RPBE run on Cl diffusion along the Σ9 (114)[1-10] STGB in fcc Cu (remark: the same calculation in r2SCAN missed its lab check) finished: E_seg relative to the most stable bulk Cu site (negative = bound) = -0.49 eV